Computed values

compound  space group  case  theory  TM transmittance of the wire-grid polarizer at 248 nm [%]
rhombohedral Zr$_6$CN$_3$  R3  gap: HSE06, wavelength: 248, period: 100, width: 30, height: 300  Meep, on r2SCAN  19
tetragonal ZnCd$_2$MgTe$_4$  I$\bar{4}$  gap: HSE06, wavelength: 248, period: 100, width: 30, height: 250  Meep, on r2SCAN with the gap of HSE06  20